Simulation summary

At the DFT-r2SCAN level, B_Be–V_Be in wurtzite BeO (charge -1, Cs symmetry) shows a shortest B–O bond length at the defect of 1.418 Å and a total magnetic moment (spin contribution) of 0 Bohr magnetons.